First-principles data

When orthorhombic La₂Te (Cmcm) is calculated with r2SCAN+rVV10, the mean Bader basin volume (La) is 30.3 Å³ and the mean Bader basin volume (Te) is 38.9 Å³.
When orthorhombic Pu₂F₅ (Ibam) is calculated with r2SCAN+U, the mean Bader basin volume (Pu) is 18.3 Å³ and the mean Bader basin volume (F) is 11.9 Å³.
We ran r2SCAN meta-GGA on BiGa2AlO6 (C2/c) and found that its mean Bader basin volume (Bi) is 17.9 Å³, its mean Bader basin volume (Ga) is 9.5 Å³, its mean Bader basin volume (Al) is 3.5 Å³ and its mean Bader basin volume (O) is 15.8 Å³.
We ran r2SCAN meta-GGA on In4P6N12S (Cm) and found that its mean Bader basin volume (In) is 20.6 Å³, its mean Bader basin volume (P) is 3.5 Å³, its mean Bader basin volume (N) is 15.2 Å³ and its mean Bader basin volume (S) is 25.1 Å³.